DFT results

Q: What does B3LYP-D4/C-PCM give for the seventh intermediate in the aqueous oxidation of the Ge-Si bond of Ge(OH)3-SiH3 (a cluster model of SiGe) by peracetic acid with HF (3 further explicit waters, etchant at 1 mol/L, its parts already together, multistep oxidation; at this point: with the bond broken and nothing in its place)?
A: The Ge-Si distance (bond to the leaving group) is 4.081 Å.

Task: estimate the B3LYP-D4/C-PCM result for the third transition state for cleavage of the Ge-Si bond of GeH(OH)2-SiH3, a cluster model of SiGe, by HF2⁻ in the presence of NH4⁺ in aqueous solution (3 further explicit waters, etchant at 1 mol/L, its parts already together, associative path; at this point: 2 H transfers).
Answer: Ge-Si distance (bond to the leaving group) 4.242 Å and magnitude of the imaginary frequency 692 cm-1

Q: What does B3LYP-D4/C-PCM give for the third transition state in the aqueous oxidation of the Ge-Si bond of Ge(SiH3)2(OH)-SiH3 (a cluster model of SiGe) by H2O2 with HCl (3 further explicit waters, etchant at 1 mol/L, its parts already together, multistep oxidation; at this point: Ge-O forms, O-O breaks and 2 H transfers)?
A: The Ge-Si distance (bond to the leaving group) is 3.052 Å, the magnitude of the imaginary frequency is 227 cm-1, the Ge-O distance (forming bond) is 2.595 Å and the angle between the forming bond and the bond to the leaving group is 34 degrees.

Q: What does B3LYP-D4/C-PCM give for the second intermediate in the aqueous oxidation of the Ge-Si bond of Ge(OH)2-Si on an edge of a ten-atom cage cut from silicon and capped with H, as on a (100) face, with Si elsewhere (a cluster model of SiGe) by H2O2 (3 further explicit waters, etchant at 1 mol/L, multistep oxidation; at this point: with the bond broken and nothing in its place)?
A: The Ge-Si distance (bond to the leaving group) is 3.223 Å.